DFT results

SiO2-on-silicon system with (001) substrate orientation, Si atom (bonded to 1 C at 1.86 Å and 3 Si at 2.33 to 2.40 Å; bonded to the added C; 0.7 Å into the Si from the interface) at a Si dangling bond (backed by three Si, a model of the Pb1 centre) with added CH3 (charge 0; 0.5 Å into the amorphous SiO2 from the interface) in a stack
functional: PBEsol ΔSCF on HSE06 geometries
remark: atoms' shifts narrowly missed their lab check; one small model of the interface; the frozen core made Si's shifts 12% too large in test molecules
Si 2p binding energy shift with respect to the same atom without the defect: -0.12 eV
Si 2p core-level shift in the initial-state approximation, with respect to the same atom in the absence of the defect: -0.12 eV
final-state contribution to the Si 2p core-level shift relative to the same atom without the defect: 0.00 eV

gas-phase dissociative ionization e⁻ + Ge(hmds)(OH) → Ge(OH) + hmds⁺ (rearranged) + 2 e⁻, hmds: bis(trimethylsilyl)amido
functional: B2GP-PLYP-D3(BJ)//ωB97X-D3(BJ)
remark: not checked against measurements
reaction threshold energy from thermochemistry at 0 K: 9.61 eV

a-In–Ga–Zn–O with cation ratio In:Ga:Zn = 2:1:2, Zn atom (bonded to 5 O; 3.73 Å from the defect) at an O vacancy holding one H (charge +1; as H on metal; the missing O was bonded to 1 Ga and 3 Zn; nearest metals Zn at 2.0 Å, Zn at 2.2 Å, Ga at 2.3 Å, Zn at 2.7 Å and Zn at 3.3 Å)
functional: r²SCAN
remark: not checked against measurements; a learned potential made the glass; without the cell's charged background, about 0.2 eV higher per unit of positive charge; with the core hole its sign may differ
initial-state Zn 1s binding energy relative to the average for zinc in the defect-free film: -0.46 eV
ΔEB(Zn 1s, initial state) with respect to the same site in the defect-free cell: 0.03 eV

4H-SiC (P63mc), vanadium (V, which isn't a vacancy) on Si's site next to interstitial C, 4H polytype, charge +2, spin 1/2, on the quasi-cubic site of Si, about Cs symmetry, nucleus: Si with 4 C at 1.87 to 1.88 Å, 3.27 Å from the atom with the most spin, mean of 2 alike
functional: PBEsol on HSE06 geometries
Voronoi atomic spin population ρ: 0.011 electrons

reaction Ni(tmeda)* → Ni* + tmeda* on Ni/Si-terminated NiSi(010) (axes b < a < c), tmeda: tetramethylethylenediamine
functional: rev-vdW-DF2
length of the breaking Ni-N bond in the transition state: 2.93 angstrom
absolute value of the transition-state imaginary frequency, frozen slab: 53 1/cm
net atomic Bader charges summed over the adsorbate in the transition state: -0.34 e
E_ZPE(TS) − E_ZPE(IS): -0.03 eV

theta-aluminium oxide (C2/m, No. 12), gallium–silicon complex (Ga_Al–Si_Al), charge 0, spin 1/2, on the Al site with 4 O at a mean 1.77 Å and the Al site with 4 O at a mean 1.77 Å, about C1 symmetry, nucleus: O with 1 Si at 1.72 Å and 3 Al at 1.99 to 2.13 Å, 1.72 Å from the atom with the most spin
functional: r2SCAN on HSE06 geometries
remark: this charge is never the stable one; in a test radical the isotropic part was over 25% off the all-electron value
isotropic ¹⁷O HFCC: -85.8 MHz
anisotropic ¹⁷O hyperfine coupling constant b (A∥ = a + 2b): -7.23 MHz

Mg segregated to the coincidence interface between Ru(0001) and O-terminated alpha-quartz SiO2(0001), one solute per 0.82 nm² of interface, lattice-matched at 13:4 surface cells with a 13.9° twist, mismatch strain of -0.9% and -0.9% taken up by SiO2
functional: r²SCAN
remark: this method missed its lab check; an idealized interface, with no sites tried inside the SiO2; a lower, rearranged form isn't counted; the fracture surfaces are metastable; the bare oxygen-rich face may have a lower form
change in ideal work of separation per segregant atom, Rice-Wang thermodynamic model, segregant on the Ru fracture surface (negative if embrittling): 2.00 eV
change in ideal work of separation per area, solute remaining on the Ru surface: 0.39 J/m^2

clean Pd(111), ordered monolayer of the amine C12H27N (R-NH2 → RNH2*, R = dodecyl)
functional: BEEF-vdW on rev-vdW-DF2 geometries
remark: not checked against measurements; r2SCAN+rVV10's magnetism here may be an artefact; a small difference, which magnifies errors
reaction energy per additional molecule as coverage goes from 3.81 to 4.36 nm⁻² (negative if favourable): -0.2 eV
reaction energy per additional molecule as coverage goes from 4.36 to 5.09 nm⁻² (negative if favourable): 0.2 eV

SiF4/wz-ZnO(10-10) (clean), not dissociated, surface concentration 0.75E14 cm-2
functional: r2SCAN+rVV10
shortest adsorbate–surface F–Zn distance: 2.00 angstrom
shortest adsorbate–surface Si–O distance: 1.68 angstrom
largest adsorption-induced change in Si-F bond length: 0.211 angstrom

adjacent Nb_W–P_S complex in free-standing monolayer 2H-WS2
functional: dielectric-dependent range-separated hybrid r2SCAN
remark: a charge is only barely stable
preferred charge state when the Fermi level lies at the middle of the band gap: -1 e
highest thermodynamically stable charge state: 1 e
lower limit of the stable charge-state range: -2 e

the reaction SiH3Cl* → SiH2Cl* + H* on Si-terminated tetragonal WSi2(112) precovered with 14.5 Si per nm², 1.24 nm² cell
functional: harmonic transition-state theory on optB88-vdW//rev-vdW-DF2
remark: the same calculation in rev-vdW-DF2 missed its lab check on clean surfaces' barriers; the surface itself rearranges; the layer rearranges into a lower form than its reference; the search may have missed a lower arrangement of the layer
log₁₀ of the surface reaction probability per collision from the gas phase at 300 °C: -1.0

Ni3Si (Pm-3m), dissolved Ru, rich limits set by the pure elements or spontaneous vacancies, ignoring other compounds
functional: optB86b-vdW on r2SCAN geometries
remark: the same calculation in r2SCAN missed its lab check; this route is in doubt
equilibrium activation energy for diffusion by the Ni vacancy mechanism, relative to its most stable site (Ni-rich limit): 2.56 eV
activation energy for Ni-vacancy-mediated diffusion at equilibrium under Si-rich conditions, referenced to the most stable site: 1.95 eV